Simulation summary

| formula | space group | system | theory | result |
|---|---|---|---|---|
| Ti6CN | P-31c | dilute As solute | r2SCAN | solution energy of As -0.90 eV; heat of solution of arsenic at its solubility limit 2.06 eV; volume change per As solute atom 13.7 Å³ |
| FeGe | C2/m | dilute As solute | r2SCAN | solution energy of As 0.11 eV; heat of solution of arsenic at its solubility limit 0.26 eV; volume change per As solute atom 1.6 Å³; excess of the dissolution enthalpy at saturation over its element-referenced value 0.15 eV |